wurtzite BP (P6₃mc, no. 186) by PBEsol → elastic Debye temperature θD 1068 K [measured: BP (sphalerite, F-43m): Debye temperature = 980 K (approximate)]
cubic SnCr₃ (Pm3̄n, no. 223) by PBEsol → density of states within about 0.2 eV of the Fermi energy 0.923 states/eV per atom, G_Hill 97.28 GPa, aggregate Young's modulus Y (VRH) 254.1 GPa, c11 366.3 GPa, c12 144.0 GPa, c44 89.00 GPa